DFT results

Within PBEsol, the (112̄0) surface of hexagonal CuTi (P6̄m2) (6.8 Å slab) is found to have a calculated band gap of 0.00 eV.